According to PET-OMAD-S (machine-learned potential), LiNaSb2Se4 (space group Pmm2) (+1% uniaxial strain along [001]) has an E_strain of 0.285 meV per atom and a stress along the uniaxial loading direction (positive for tension) of 0.378 GPa.

At the DFT-PBE level, ordered Si2.25Ge0.75N4 (space group P1) (-1% biaxial strain in the (100) plane) shows an E_strain of 3.031 meV per atom and an average in-plane normal stress (+ tensile, − compressive) of -4.362 GPa.

According to PBE+D3(BJ), GaInSeTe (space group R3m) (+1.2% biaxial strain in the (0001) plane) has an E_strain of 1.933 meV per atom and an average in-plane normal stress (+ tensile, − compressive) of 0.903 GPa.

At the MACE-MPA-0+D3(BJ) (machine-learned potential) level, gadolinium aluminate (space group R-3c) (+3% uniaxial strain along [1-100], other dimensions held) shows an E_strain of 10.03 meV per atom and a stress along the uniaxial loading direction (positive for tension) of 10.03 GPa.

According to PET-MAD-S 1.6 (machine-learned potential), Nb5TaN6 (space group C2/m) (-2% biaxial strain in the (001) plane) has an E_strain of 16.22 meV per atom and an average in-plane normal stress (+ tensile, − compressive) of -12.46 GPa.

At the DFT-PBE level, ordered Ga0.5In1.5O3 (space group Cm) (+0.8% biaxial strain in the (001) plane) shows an E_strain of 0.553 meV per atom and an average in-plane normal stress (+ tensile, − compressive) of 1.046 GPa.

At the SevenNet-l3i5 (machine-learned potential) level, NbAs (space group I41md) (+3.6% uniaxial strain along [001], other dimensions held) shows an E_strain of 13.51 meV per atom and a stress along the uniaxial loading direction (positive for tension) of 6.457 GPa.

At the DFT (LDA) level, AlIn6As4Sb3 (space group Imm2) (-1% biaxial strain in the (001) plane) shows an E_strain of 1.378 meV per atom and an average in-plane normal stress (+ tensile, − compressive) of -0.750 GPa.